Computed values

## α-cristobalite SiO2 (0 0 1), t_film = 8.8 Å
PW91 results
remark: doubtful: it includes the strain energy of another functional's geometry
surface energy σ: 1.89 J/m2
measured: SiO2 (amorphous): mean surface energy 0.259 J/m² (296 K, heat of solution)

## Ni3Sn-type LaAl3 (0001) (space group P6_3/mmc), t_film = 9.2 Å
r2SCAN+D3(BJ) results
remark: doubtful: it includes the strain energy of another functional's geometry
surface energy σ: 1.40 J/m2

## auricupride (AuCu3), (1 1 1)-oriented surface, t_film = 6.6 Å
PBE results
surface energy σ: 1.14 J/m2

## rhombohedral ordered Ga0.2Al0.8P (11-20) (space group R3m), t_film = 5.8 Å
PBE+D3(BJ) results
remark: doubtful: it includes the strain energy of another functional's geometry
surface energy σ: 1.18 J/m2

## tetragonal SnSSe (1 1 0) (space group I4_1md), t_film = 7.9 Å
LDA results
surface energy σ: 0.42 J/m2

## trigonal WMo2 (11-20) (space group P-3m1), t_film = 6.7 Å
PBE results
surface energy σ: 3.04 J/m2

## orthorhombic ordered In0.5Al0.5Bi (0 1 0) (space group Amm2), t_film = 12.1 Å
MACE-MPA-0 (machine-learned potential) results
surface energy σ: 0.15 J/m2

## B-Ta2O5 (space group C2/c), (001) surface, 8.1 Å film
PBEsol results
surface energy σ: 1.63 J/m2

## trigonal InBNSb (11-20) (space group P3m1), t_film = 3.6 Å
rev-vdW-DF2 results
surface energy σ: 0.35 J/m2

## rhombohedral HfNbC2 (11-20) (space group R-3m), t_film = 4.8 Å
SevenNet-0 (machine-learned potential) results
surface energy σ: 3.10 J/m2

## tetragonal PdPt (1 0 0) (space group P4/nmm), t_film = 4.1 Å
r²SCAN results
remark: doubtful: it includes the strain energy of another functional's geometry
surface energy σ: 1.99 J/m2

## BaPI (space group Cc), (010) surface, 5.1 Å film
r²SCAN results
remark: doubtful: the cells may differ in a second way, such as a distortion that only some of them made, so their differences needn't come from the stated change
surface energy σ: 0.03 J/m2

## Ga4AlP2As3 (space group I-4m2), (100) surface, 5.9 Å film
r²SCAN results
surface energy σ: 0.86 J/m2

## BeFeNiSi (space group F-43m), (110) surface, 3.8 Å film
PBE results
remark: doubtful: it includes the strain energy of another functional's geometry
surface energy σ: 2.50 J/m2

## Rh (space group Fm-3m), (311) surface, 12.5 Å film
PET-OMAD-S (machine-learned potential) results
surface energy σ: 2.66 J/m2

## CaMg2Bi2 (space group P-3m1), (11-20) surface, 4.7 Å film
PBEsol results
surface energy σ: 0.54 J/m2